Simulation summary

Compound; Symmetry; Case; Method; Remark; Result
Fe3N (triiron nitride); C222_1; (010) surface, N termination above 2 Fe; r2SCAN; -; outward displacement of the outermost N atoms relative to the slab centre -0.05 Å
AlBeLa3S7; P6_3; Pr_{La}; HSE06; 4f levels left out; "(2+/0) charge transition level above the VBM 0.03 eV; (2+/0) charge transition level below the CBM 2.97 eV"
B6P (boron subphosphide); R-3m; (01-12) surface, B termination above 2 B, from the bulk band edges; HSE06; -; EA 3.22 eV
ReBa2LiN4; P2_1/m; (10-1) surface, Ba termination above Li, from the bulk band edges; HSE06; -; EA 0.39 eV
2H-molybdenum disulfide; -; (v_{S}–O_{S}) defect complex; HSE06; -; "total magnetization for charge state q = 0 0 Bohr magnetons; total magnetization for charge state q = -1 1 Bohr magnetons"
AlHg2AgTe4; I-42m; Ni_{Al}; r2SCAN+rVV10 with HSE06 band edges; -; "zero-phonon line for electron capture in charge state 0 0.53 eV; Franck–Condon relaxation energy on electron trapping by the 0 charge state 0.17 eV; mean phonon energy of the q → q − 1 electron-capture transition with q = 0 13 meV; Huang–Rhys factor (lower bound) for electron capture in the 0 charge state 13.4; classical CC-diagram barrier to nonradiative electron trapping by a defect of charge 0 0.19 eV; emission maximum assuming radiative electron capture by a center of charge 0 0.36 eV"
SrMg2Sb2; P-3m1; Sb vacancy, in the growth that favours it most; r2SCAN+rVV10 with HSE06 band edges; further charges may be stable; "E_form at the VBM (q = +2) 0.77 eV; E_form at the VBM (q = +1) 0.85 eV; E_form at the VBM (q = 0) 2.32 eV"
SiC; P63mc; C vacancy, site 2a at 0 0 0.17; r2SCAN with HSE06 band edges; further charges may be stable; "ZPL energy for hole capture by the +1 charge state 1.54 eV; Franck-Condon shift d_FC for capture of a hole by a center of charge +1 0.34 eV; mean phonon energy of the q → q + 1 hole-capture transition with q = +1 52 meV; lower bound on the Huang–Rhys factor S for hole capture in charge state +1 6.5; classical hole capture barrier from the configuration coordinate diagram (initial charge +1) 1.08 eV; emission maximum assuming radiative hole capture by a center of charge +1 1.21 eV"